First-principles data

PBE+D3(BJ) predicts that WMoTe4 [P21/m] (+4.5% axial strain in the [100] direction) has a maximum first-shell Mo–neighbour separation r_max of 2.972 Å and a mean transverse strain ε_trans of -1.384 %.